With DD-RSH-CAM, we obtain for Rb2Cu2STe (space group Amm2) (+3% uniaxial strain along [010]) a computed bandgap energy of 3.48 eV.

With PBEsol, we obtain for Ba3O (space group Cmme, no. 67) a bulk modulus B0 of 9 GPa.

Calculations on PRh3Sr4 (space group Pmm2, no. 25) with rMS-RPBEl yield a DOS near EF (about ±0.2 eV) of 0.686 states/eV per atom.

Calculations on CoNi4 (space group I4/m, no. 87) (+1.5% shear strain between [110] and [001]) with PBEsol yield a ⟨dNN⟩ of 2.425 Å, a d_min(Co–first shell) of 2.428 Å and a maximum distance from Co to its first-shell neighbors of 2.461 Å.

With SevenNet-l3i5 (machine-learned potential), we obtain for AuV (space group P4/mmm, no. 123) (+3% uniaxial strain along [001]) a V/N of 15.7 Å^3/atom.

With r2SCAN+D3(BJ), we obtain for Se3SnTeV (space group Cm, no. 8) (on the lattice of VPtSe3Te) a computed bandgap energy of 0.00 eV.

With r²SCAN, we obtain for WMo2IrO8 (space group P2/m) a DOS near EF (about ±0.4 eV) of 0.441 states/eV per atom.

With MACE-MPA-0 (machine-learned potential), we obtain for Ir2PdTa3 (space group P4/mmm, no. 123) a C44 of 101.8 GPa, a Poisson's ratio (Hill) of 0.330, a polycrystalline longitudinal elastic wave velocity vl of 4.612 km/s, a vt (polycrystal) of 2.323 km/s and a Debye temperature ΘD from the average sound velocity of 305.9 K.